Formula & Space group & Case & Functional & Remark & Result \\
\hline
tetragonal C$_{3}$Hf$_{2}$V(110) slab & I4/mmm, tetragonal & 6.7 Å thick film & r2SCAN+SOC & doubtful: it includes the strain energy of another functional's geometry & surface energy 1.44 J/m2 \\
Ta4Ru & I4/m & - & rev-vdW-DF2 & - & calculated band gap 0.00 eV \\
ZnInAsSe & R3m & (11-20) surface, 8.3 Å film & HISS & - & calculated smallest direct gap 2.334 eV \\
monoclinic MgO$_{6}$TaV & Cm, monoclinic & - & r2SCAN & - & mean distance from V to its 5 nearest neighbours 1.849 Å; mean distance from Ta to its 5 nearest neighbours 1.952 Å \\
Mg5LaAg4 & P4/mmm & (101) surface, 9.7 Å film & r2SCAN+D3(BJ)+SOC & - & density of states within about 0.2 eV of the Fermi level 0.516 states/eV per atom \\
rhombohedral Bi$_{6}$Ca$_{8}$Sr(10$\bar{1}$1) slab & R$\bar{3}$, rhombohedral & 14.8 Å thick film & PBEsol & - & ionization energy 3.38 eV \\
MgCdS2 & Cm & - & SOGGA & - & hole mass (harmonic mean over directions) 0.527 m_e \\
trigonal Al$_{2}$N$_{3}$Sc & P3m1, trigonal & v$_{\mathrm{Sc}}^{0}$ (site 2 of 2), 48-atom supercell, referenced to the pure elements & optPBE-vdW & doubtful & formation energy 9.38 eV \\